Calculated properties

| Compound | Case | Functional | Remark | Result |
|---|---|---|---|---|
| heavily In-doped 4H-SiC (P6_3mc) with 2.08% substitution on the Si sublattice (1.0×10²¹ cm⁻³) | ordered neutral h-site dopants, 4 C neighbors, undoped-host lattice (r2SCAN), site sym. 3m, w/o SOC | TASK on r2SCAN geometries | the same calculation in HSE06 missed its lab check; another form is close in energy, and other methods may prefer it | hole optical mass from rigid-band filling of the pure host to the same carrier concentration 1.02 m0; unscreened plasma energy Ep for an equal density of holes in the frozen band structure of the undoped crystal 1.17 eV |
| heavily doped SiGe (F-43m) with 3.7% substitution of Ge by In ([In] = 8.7×10²⁰ cm⁻³) | chemically ordered alloy, periodic neutral impurities, r2SCAN lattice of the undoped host, spin-orbit coupling neglected | DFT (r2SCAN) | the same calculation in HSE06 missed its lab check | hole optical mass from rigid-band filling of the pure host to the same carrier concentration 0.325 m0; unscreened plasma energy Ep for an equal density of holes in the frozen band structure of the undoped crystal 1.92 eV |
| 2H-MoSe₂ (P63/mmc) with 12.5% of the Mo atoms replaced by Re (2.0×10²¹ cm⁻³) | layered crystal in bulk form, neutral dopant superlattice, r2SCAN+rVV10 cell parameters of the undoped host, SOC excluded | r2SCAN on r2SCAN+rVV10 geometries | the same calculation in HSE06 missed its lab check; the sampled k-points may miss some valleys | optical effective mass of the undoped host with the same number of electrons added in a jellium background 0.773 m0; unscreened ħω_p (undoped host, same electron count, jellium background) 1.90 eV |
| 3C-SiC (F-43m) with Bi on 3.7% of the Si sites (1.8×10²¹ cm⁻³) | periodic array of neutral dopants, at the undoped r2SCAN lattice, no spin-orbit coupling | DFT (r2SCAN) | the same calculation in HSE06 missed its lab check | rigid-band conductivity effective mass of the pure host at the same free-electron density 0.381 m0; ħω_p (unscreened, undoped host in the RBA, equal electron density) 2.55 eV |
| antimony-doped Si₃Ge (P-4m2) containing 7.5×10²⁰ cm⁻³ of substitutional Sb_Si (2.08% of that sublattice) | ordered alloy, periodic array of neutral dopants, site beside 2 Si and 2 Ge, at the undoped r2SCAN lattice, site symmetry mm2, no spin-orbit coupling | HSE06 on r2SCAN geometries | this method missed its lab check; another form is close in energy, and other methods may prefer it; the sampled k-points may miss some valleys | optical effective mass of the undoped host with the same number of electrons added in a jellium background 0.428 m0; unscreened ħω_p (undoped host, same electron count, jellium background) 1.56 eV |
| gallium-doped Si₃Ge (P-4m2) containing 7.5×10²⁰ cm⁻³ of substitutional Ga_Si (2.08% of that sublattice) | ordered alloy, periodic array of neutral dopants, site beside 2 Si and 2 Ge, at the undoped r2SCAN lattice, site symmetry mm2, no spin-orbit coupling | DFT (r2SCAN) | the same calculation in HSE06 missed its lab check; another form is close in energy, and other methods may prefer it | hole optical mass from rigid-band filling of the pure host to the same carrier concentration 0.344 m0; unscreened plasma energy Ep for an equal density of holes in the frozen band structure of the undoped crystal 1.74 eV |
| bismuth-doped Si₃Ge (P-4m2) containing 2.5×10²⁰ cm⁻³ of substitutional Bi_Ge (2.08% of that sublattice) | chemically ordered alloy, periodic neutral impurities, r2SCAN lattice of the undoped host, spin-orbit coupling neglected | LAK on r2SCAN geometries | the same calculation in HSE06 missed its lab check; the sampled k-points may miss some valleys | optical effective mass of the undoped host with the same number of electrons added in a jellium background 0.450 m0; unscreened ħω_p (undoped host, same electron count, jellium background) 0.877 eV |
| Si (Fd-3m) doped with 1.56 at.% substitutional As (7.7×10²⁰ cm⁻³) | periodic dopants in the neutral charge state, lattice vectors of the r2SCAN-relaxed undoped host, spin-orbit effects omitted | HSE06 on r2SCAN geometries | this method missed its lab check | rigid-band conductivity effective mass of the pure host at the same free-electron density 0.353 m0; ħω_p (unscreened, undoped host in the RBA, equal electron density) 1.74 eV |
| heavily P-doped 4H-SiC (P6_3mc) with 2.78% substitution on the Si sublattice (1.3×10²¹ cm⁻³) | neutral dopants periodically arranged on quasi-cubic sites (4 C neighbors, symmetry 3m), undoped lattice constants from r2SCAN, SOC omitted | TASK on r2SCAN geometries | the same calculation in HSE06 missed its lab check; another form is close in energy, and other methods may prefer it | rigid-band conductivity effective mass of the pure host at the same free-electron density 0.428 m0; ħω_p (unscreened, undoped host in the RBA, equal electron density) 2.08 eV |
| As-doped Si₃Ge (P-4m2, 1.5×10²¹ cm⁻³, 4.17% of Si sites substituted) | ordered alloy, periodic array of neutral dopants, site beside 2 Si and 2 Ge, at the undoped r2SCAN lattice, site symmetry mm2, no spin-orbit coupling | HSE06 on r2SCAN geometries | this method missed its lab check; another form is close in energy, and other methods may prefer it | rigid-band conductivity effective mass of the pure host at the same free-electron density 0.446 m0; ħω_p (unscreened, undoped host in the RBA, equal electron density) 2.16 eV |
| Ta-doped 2H-MoSe₂ (P63/mmc) with 4.17% of Mo sites substituted (6.7×10²⁰ cm⁻³) | layered crystal in bulk form, neutral dopant superlattice, r2SCAN+rVV10 cell parameters of the undoped host, SOC excluded | r2SCAN on r2SCAN+rVV10 geometries | the same calculation in HSE06 missed its lab check | hole optical mass from rigid-band filling of the pure host to the same carrier concentration 1.00 m0; unscreened plasma energy Ep for an equal density of holes in the frozen band structure of the undoped crystal 0.963 eV |
| 2H-WS2 (P63/mmc) with P on 1.56% of the S sites (5.7×10²⁰ cm⁻³) | bulk layered crystal, periodic array of neutral dopants, at the undoped r2SCAN+rVV10 lattice, no spin-orbit coupling | LAK on r2SCAN+rVV10 geometries | the same calculation in HSE06 missed its lab check | hole optical mass from rigid-band filling of the pure host to the same carrier concentration 0.744 m0; unscreened plasma energy Ep for an equal density of holes in the frozen band structure of the undoped crystal 1.03 eV |